PBEsol+SOC gives CoMn [P3m1, No. 156] (+2.4% equibiaxial strain in (10-10)) a density of states within about 0.2 eV of the Fermi level of 1.389 states/eV per atom, a largest spin moment on one atom of 1.361 μB and a largest orbital moment on one atom, in size of 0.061 μB.